First-principles data

[r2SCAN meta-GGA] InGaZnO4 in a low-density amorphous state at 4.75 g/cm³, O atom (bonded to 1 In and 2 Ga; 3.95 Å from the defect) at interstitial H (charge +1; as a hydroxyl; nearest metals In at 2.8 Å, In at 2.8 Å, Ga at 2.8 Å, In at 2.9 Å and Ga at 2.9 Å) (remark: such values missed their lab check; a learned potential made the glass): ¹⁷O quadrupolar coupling constant C_Q = 4.64 MHz, EFG asymmetry parameter η = 0.69
[r2SCAN meta-GGA] Sb-doped Ge (Fd-3m, 3.4×10²⁰ cm⁻³, 0.781 at.% substitutional Sb), periodic array of neutral dopants, at the undoped r2SCAN lattice, conduction band edge taken at L (remark: not checked against measurements): spin–orbit coupling (SOC) contribution to the Fermi level position above the conduction band bottom for rigid-band filling of the pure host to the same electron density = 0.000 eV
[transition-state theory on rev-vdW-DF2//r²SCAN+rVV10] a-SiO2 with a surface OH coverage of 4.1 per nm², p-toluidine adsorbed, surface cell area 1.45 nm², p = 10 Pa (remark: not checked against measurements; one patch of a glass that a learned potential made; the slab has a lower form): log10 of the equilibrium site occupancy (fraction of sites) by the intact molecule at 250 °C, neglecting reactions = -4.6
[optB88-vdW//rev-vdW-DF2] CH3CH adsorbed on Si-terminated ZrSi2(021) (axes c < a < b) (remark: the same calculation in rev-vdW-DF2 missed its lab check): formation energy with CH4(g) and H2(g) as reference states = 1.15 eV
[RPBE] the (103) twin boundary in MnP-type NiSi (remark: not checked against measurements; a lower structure may exist): σ_GB (grain boundary energy) = 0.674 J/m²
[LAK on r²SCAN geometries] amorphous In2O3, In atom (bonded to 5 O at 2.09 to 2.27 Å), defect-free, quenched sample 2 (remark: such values missed their lab check, which had only other elements; a learned potential made the glass): ¹¹⁵In C_Q = 127 MHz
[scalar-relativistic CCSD(T)] an isolated pair of neutral Ca and Tc atoms, lowest electronic state found, head-on collision, by centre-of-mass energy (remark: not checked against measurements): r_min(E = 10 eV) = 1.525 Å, r_min(E = 30 eV) = 1.299 Å, r_min(E = 100 eV) = 1.031 Å, r_min(E = 300 eV) = 0.806 Å, r_min(E = 1000 eV) = 0.574 Å, r_min(E = 3000 eV) = 0.3932 Å
[r²SCAN-D4//ωB97X-D3(BJ)] TeF4⁻ formation by electron attachment to gas-phase TeOF4 with loss of a neutral oxygen atom (remark: not checked against measurements): thermodynamic threshold energy at 0 K = -0.22 eV
[ωB97M-V//ωB97X-D3(BJ)] gaseous Hf(SiH3)Cl3, name: trichloro(silyl)hafnium (remark: not checked against measurements): vertical ionization potential = 9.81 eV, IE_ad = 9.06 eV, vertical electron affinity = 1.04 eV, adiabatic electron affinity (AEA) = 1.38 eV, anion VDE = 2.04 eV
[GGA-PBEsol] CuAu-I ordered In0.5Ga0.5As, P diffusing interstitially, an ordered alloy, path: the lowest for long-range travel within one plane, charge +1 (remark: not checked against measurements): activation energy for migration = 0.53 eV
[r²SCAN+rVV10] HF-adsorbed fluorinated wurtzite ZnO(0001) (5.5 HF/nm² on a surface with 5.6 bridging F/nm²), 1.08 nm² surface cell (remark: a rebuilt layer, which a real surface needn't reach; from a provisional projection; the polar slab has an unscreened field): arithmetic mean of the H-O ICOHP over added H atoms bonded to 1 O = -9.33 eV, average H–O ICOBI of added H atoms coordinated to 1 O = 0.81
[HSE06 hybrid DFT] interstitial-type O defect near the boundary of non-crystalline HfO2 on non-crystalline InGaZn4O7, 7.1 Å into the amorphous InGaZn4O7 from interface 1, bonded to 1 In + 1 O + 1 Zn at charge 0, bonded to 1 Ga + 1 In + 1 Zn at charge -2, Fermi level at the VBM of amorphous InGaZn4O7, against O2 molecules (remark: one site in one model; not checked against measurements): formation energy (q = 0) = 0.82 eV
[PBE0-D3(BJ)/SMD//B3LYP-D4 with no outer waters] the aqueous equilibrium [In(H2O)6]³⁺ + C2H8N2 ⇌ [In(C2H8N2)(H2O)4]³⁺ + 2 H2O, ligand, in any protonation state: ethylenediamine (remark: the same calculation in ωB97M-V/SMD missed its lab check; the method's mean absolute error on like measurements is 8.8 log units): log K for binding at 25 °C = 18.3
[rev-vdW-DF2//r²SCAN+rVV10] initially bare anatase TiO2(101), after replacing 7.8 O per nm² by S, reaction O(surface) + H2S(g) → S(surface) + H2O(g), 1.16 nm² cell (remark: not checked against measurements): integral reaction energy at this coverage, averaged from zero coverage = 0.48 eV, interval-averaged reaction energy (coverage from 5.2/nm² to the current coverage) = 0.99 eV
[RPBE on rescaled r²SCAN geometries] RuAl in Pm-3m, free-standing 0.98 nm diameter [110] nanowire, 24 atoms per repeat, as Al12Ru12: largest atomic moment, m_max = 0.79 μ_B, minimum local magnetic moment (negative if antiparallel to the largest) = -0.01 μ_B, signed sum of atomic magnetic moments in the 24-atom cell = 4.72 μ_B
[r2SCAN meta-GGA] wurtzite-structure GaN with 8.33% of its cation sites occupied by Sb, zero stress, one Ga44Sb4N48 special quasirandom structure (SQS), single-domain (remark: not checked against measurements): piezoelectric tensor element e33 = 0.10 C/m², piezoelectric tensor element e31 = 0.02 C/m², piezoelectric tensor element e15 = -0.24 C/m², effective thin-film piezoelectric coefficient e31,f = -0.01 C/m²